crystal  space group  system  functional  remark  ¹²¹Sb Fermi contact hyperfine constant [MHz]  anisotropic HFCC A_dip(¹²¹Sb) (with A∥ = A_iso + 2A_dip) [MHz]
diamond cubic Si  Fd-3m  S on Si's site next to Sb on Si's site, charge 0, spin 1/2, about C3v symmetry, nucleus: Sb with 3 Si at 2.54 Å, part of the defect, 3.87 Å from the atom with the most spin  r²SCAN on HSE06 geometries  the cell is far too small for this state; rough, as it's sensitive to the k-mesh; the isotropic part lacks core polarization; in a test radical the isotropic part was over 25% off the all-electron value  294  1.92
rutile SnO2  P42/mnm  Ga on Sn's site next to Sb on Sn's site, charge +1, spin 1/2, about Cs symmetry, nucleus: Sb with 6 O at 1.97 to 2.01 Å, part of the defect, 4.88 Å from the atom with the most spin  DD-PBE0 on HSE06 geometries  the isotropic part lacks core polarization  -0.66  0.16